crystal, symmetry, system, method, result, measured
Zn2SeTe, P3m1, -, DFT-HSE06, theoretical bandgap 1.25 eV, "ZnSe0.5Te0.5 (alloy, F-43m): band gap 2.3 eV"
ordered Hf0.75Zr0.25O2, "P-42m, No. 111", -1% axial strain in the [001] direction, DFT-PBEsol, strain energy per atom 1.044 meV atom⁻¹; uniaxial tensile stress (negative in compression) -3.178 GPa, -